At the PET-OMat-S (machine-learned potential) level, Sc7GaN8 (space group P2/m) shows a G_H of 132.0 GPa, an isotropic Young's modulus in the Voigt–Reuss–Hill (VRH) scheme of 322.6 GPa, a Voigt-Reuss-Hill Poisson ratio ν_VRH of 0.222, a polycrystalline longitudinal elastic wave velocity v_l of 9.021 km/s, a polycrystalline shear wave velocity of 5.391 km/s and a Debye temperature from elastic wave velocities of 790.5 K.
According to PET-OMAD-S (machine-learned potential), Ag3As (space group Pm-3m) has a G_H of 27.91 GPa, an isotropic Young's modulus in the Voigt–Reuss–Hill (VRH) scheme of 76.89 GPa, an elastic stiffness constant C11 of 137.9 GPa, an elastic stiffness constant C12 of 87.90 GPa, an elastic stiffness constant C44 of 30.05 GPa and a Voigt-Reuss-Hill Poisson ratio ν_VRH of 0.377.